DFT results

formula, symmetry, system, theory, remark, result
TaLaSr₂O₆, C2/m, -, WC, -, energy of formation -3.29 eV/atom
MgAl2S2Se2, P1, -, DFT-r2SCAN, doubtful, hole mass (harmonic mean over directions) 1.605 m_e
Al₂Se₃, P3m1, "2D sheet, 1 layer", sX-LDA, doubtful, ionization energy 7.18 eV
Ga₂Ti₃O, P4₁32, "aluminum-for-gallium substitution (AlGa), 1 in 8", vdW-DF2, -, density of states within about 0.4 eV of the Fermi level 0.496 states/eV per atom
ordered Hg₀.₅Zn₀.₅S₀.₂₅Te₀.₇₅, Cm, "antimony-for-zinc substitution (SbZn) (next to 4 Te), 1 in 8", DFT-HSE06, doubtful: it includes the strain energy of another functional's geometry, substitution energy 2.91 eV
FeCr₄Nb₅, P4/mmm, "(101) facet, 9.0 Å film", r2SCAN+rVV10, -, net moment 0.70 μB/atom
ZrBa₆O₈, Fm3̄m, -, SevenNet-l3i5 (machine-learned potential), -, volume 21.6 Å³/atom
TiZr₂Ge₂, P4/mbm, -, DFT-PBEsol, -, lowest optical phonon at the zone centre (negative if imaginary) 113.5 cm⁻¹
CaGe₂O₅, Pbam, "arsenic-for-oxygen substitution (AsO) (site 1 of 4), 1 in 20", DFT-PBEsol, -, net spin moment of the cell 1 μB; largest spin moment on one atom 0.275 μB
W₂VSi₆, I4/mmm, "(110) facet, 6.7 Å film", DFT-r2SCAN, -, computed band gap 0.00 eV
Co₃MoSi₅, P3m1, "(112̄0) facet, 3.8 Å film", r2SCAN+rVV10, -, density of states within about 0.2 eV of the Fermi level 0.553 states/eV per atom
FeCoPd4Ni10, C2/m, -, DFT-PBEsol, -, density of states within about 0.4 eV of the Fermi level 1.279 states/eV per atom; spin polarisation near the Fermi level -52.01 %; shear modulus (Hill average) 61.89 GPa; Young's modulus (Hill average) 169.2 GPa; highest zone-centre vibration of the computed cell 295.1 cm⁻¹; largest spin moment on one atom 2.728 μB
ZnCdMgO₃, P4̄m2, "neutral vacant oxygen site (VO) (next to 2 Cd and 2 Zn), 48-atom cell, from the pure elements", SevenNet-0 (machine-learned potential), -, defect formation energy 3.43 eV
YbPb, P4/mmm, "(101) surface, 8.3 Å film", r2SCAN+D3(BJ), doubtful, density of states within about 0.2 eV of the Fermi level 0.322 states/eV per atom
NbHfN₂, Pbcm, "(110) facet, 8.0 Å film", DFT-HSE06, -, computed band gap 0.00 eV
AuO, P2₁/c, "sulfur-for-oxygen substitution (SO), 1 in 16", DFT-HSE06, -, lattice constant a 5.930 Å; lattice constant b 3.899 Å; lattice constant c 5.642 Å; mean distance from the doped site to its 3 nearest neighbours 2.251 Å; change in volume per atom 2.262 %